At the r²SCAN+rVV10 level, Ba5In4Te4S7 (Imm2) shows a vibrational free energy F_vib at T = 50 K of 24 meV/atom, a vibrational free energy F_vib at T = 100 K of 18 meV/atom, a vibrational free energy F_vib at T = 200 K of -8 meV/atom, a vibrational free energy F_vib at T = 298 K of -45 meV/atom, a vibrational free energy F_vib at T = 600 K of -202 meV/atom and a vibrational free energy F_vib at T = 1000 K of -469 meV/atom.
At the r²SCAN+rVV10 level, Ni3P2Se8 (P-3m1) shows a vibrational free energy F_vib at T = 50 K of 35 meV/atom, a vibrational free energy F_vib at T = 100 K of 30 meV/atom, a vibrational free energy F_vib at T = 200 K of 9 meV/atom, a vibrational free energy F_vib at T = 298 K of -21 meV/atom, a vibrational free energy F_vib at T = 600 K of -157 meV/atom and a vibrational free energy F_vib at T = 1000 K of -395 meV/atom.
At the DFT (r2SCAN) level, MoBa2O3F4 (Cc) shows a vibrational free energy F_vib at T = 50 K of 51 meV/atom, a vibrational free energy F_vib at T = 100 K of 48 meV/atom, a vibrational free energy F_vib at T = 200 K of 33 meV/atom, a vibrational free energy F_vib at T = 298 K of 9 meV/atom, a vibrational free energy F_vib at T = 600 K of -103 meV/atom and a vibrational free energy F_vib at T = 1000 K of -308 meV/atom.
At the r²SCAN+rVV10 level, BiMgSrF (P4/nmm) shows a vibrational free energy F_vib at T = 50 K of 28 meV/atom, a vibrational free energy F_vib at T = 100 K of 23 meV/atom, a vibrational free energy F_vib at T = 200 K of 1 meV/atom, a vibrational free energy F_vib at T = 298 K of -31 meV/atom, a vibrational free energy F_vib at T = 600 K of -175 meV/atom and a vibrational free energy F_vib at T = 1000 K of -425 meV/atom.
At the r²SCAN+U level, FeCuAg2F7 (C2/c) shows a vibrational free energy F_vib at T = 50 K of 42 meV/atom, a vibrational free energy F_vib at T = 100 K of 38 meV/atom, a vibrational free energy F_vib at T = 200 K of 20 meV/atom, a vibrational free energy F_vib at T = 298 K of -7 meV/atom, a vibrational free energy F_vib at T = 600 K of -132 meV/atom and a vibrational free energy F_vib at T = 1000 K of -354 meV/atom.
At the r²SCAN+U level, CrSrF4 (I4/mcm) shows a vibrational free energy F_vib at T = 50 K of 45 meV/atom, a vibrational free energy F_vib at T = 100 K of 43 meV/atom, a vibrational free energy F_vib at T = 200 K of 29 meV/atom, a vibrational free energy F_vib at T = 298 K of 6 meV/atom, a vibrational free energy F_vib at T = 600 K of -106 meV/atom and a vibrational free energy F_vib at T = 1000 K of -312 meV/atom.
At the DFT (r2SCAN) level, CuBi2KS4 (Cmc21) shows a vibrational free energy F_vib at T = 50 K of 25 meV/atom, a vibrational free energy F_vib at T = 100 K of 19 meV/atom, a vibrational free energy F_vib at T = 200 K of -6 meV/atom, a vibrational free energy F_vib at T = 298 K of -42 meV/atom, a vibrational free energy F_vib at T = 600 K of -196 meV/atom and a vibrational free energy F_vib at T = 1000 K of -459 meV/atom.
At the DFT (r2SCAN) level, Ho2O2S (holmium oxysulfide) (P-3m1) shows a vibrational free energy F_vib at T = 50 K of 51 meV/atom, a vibrational free energy F_vib at T = 100 K of 49 meV/atom, a vibrational free energy F_vib at T = 200 K of 37 meV/atom, a vibrational free energy F_vib at T = 298 K of 16 meV/atom, a vibrational free energy F_vib at T = 600 K of -86 meV/atom and a vibrational free energy F_vib at T = 1000 K of -280 meV/atom.
At the DFT (r2SCAN) level, AlPO4 (I-4) shows a vibrational free energy F_vib at T = 50 K of 102 meV/atom, a vibrational free energy F_vib at T = 100 K of 101 meV/atom, a vibrational free energy F_vib at T = 200 K of 94 meV/atom, a vibrational free energy F_vib at T = 298 K of 81 meV/atom, a vibrational free energy F_vib at T = 600 K of 13 meV/atom and a vibrational free energy F_vib at T = 1000 K of -128 meV/atom.
At the DFT (r2SCAN) level, δ-alumina trihydrate shows a vibrational free energy F_vib at T = 50 K of 189 meV/atom, a vibrational free energy F_vib at T = 100 K of 188 meV/atom, a vibrational free energy F_vib at T = 200 K of 186 meV/atom, a vibrational free energy F_vib at T = 298 K of 179 meV/atom, a vibrational free energy F_vib at T = 600 K of 136 meV/atom and a vibrational free energy F_vib at T = 1000 K of 37 meV/atom.
At the DFT (r2SCAN) level, ordered Hf0.25Zr0.75O2 (P-1) shows a vibrational free energy F_vib at T = 50 K of 69 meV/atom, a vibrational free energy F_vib at T = 100 K of 68 meV/atom, a vibrational free energy F_vib at T = 200 K of 61 meV/atom, a vibrational free energy F_vib at T = 298 K of 47 meV/atom, a vibrational free energy F_vib at T = 600 K of -33 meV/atom and a vibrational free energy F_vib at T = 1000 K of -194 meV/atom.
According to DFT (r2SCAN), Gd3La13O24 (C2) has a vibrational free energy F_vib at T = 50 K of 48 meV/atom, a vibrational free energy F_vib at T = 100 K of 46 meV/atom, a vibrational free energy F_vib at T = 200 K of 33 meV/atom, a vibrational free energy F_vib at T = 298 K of 11 meV/atom, a vibrational free energy F_vib at T = 600 K of -95 meV/atom and a vibrational free energy F_vib at T = 1000 K of -294 meV/atom.
At the r²SCAN+rVV10 level, BaTeSe (Cc) shows a vibrational free energy F_vib at T = 50 K of 15 meV/atom, a vibrational free energy F_vib at T = 100 K of 6 meV/atom, a vibrational free energy F_vib at T = 200 K of -27 meV/atom, a vibrational free energy F_vib at T = 298 K of -72 meV/atom, a vibrational free energy F_vib at T = 600 K of -255 meV/atom and a vibrational free energy F_vib at T = 1000 K of -558 meV/atom.
According to DFT (r2SCAN), CuLuO3 (Pnma) has a vibrational free energy F_vib at T = 50 K of 64 meV/atom, a vibrational free energy F_vib at T = 100 K of 62 meV/atom, a vibrational free energy F_vib at T = 200 K of 53 meV/atom, a vibrational free energy F_vib at T = 298 K of 36 meV/atom, a vibrational free energy F_vib at T = 600 K of -53 meV/atom and a vibrational free energy F_vib at T = 1000 K of -226 meV/atom.
At the DFT (r2SCAN) level, SrBi6O20P4 (P-1) shows a vibrational free energy F_vib at T = 50 K of 74 meV/atom, a vibrational free energy F_vib at T = 100 K of 72 meV/atom, a vibrational free energy F_vib at T = 200 K of 60 meV/atom, a vibrational free energy F_vib at T = 298 K of 40 meV/atom, a vibrational free energy F_vib at T = 600 K of -53 meV/atom and a vibrational free energy F_vib at T = 1000 K of -231 meV/atom.
At the DFT (r2SCAN) level, SrHf4(AsO4)6 (R-3) shows a vibrational free energy F_vib at T = 50 K of 73 meV/atom, a vibrational free energy F_vib at T = 100 K of 71 meV/atom, a vibrational free energy F_vib at T = 200 K of 60 meV/atom, a vibrational free energy F_vib at T = 298 K of 42 meV/atom, a vibrational free energy F_vib at T = 600 K of -48 meV/atom and a vibrational free energy F_vib at T = 1000 K of -222 meV/atom.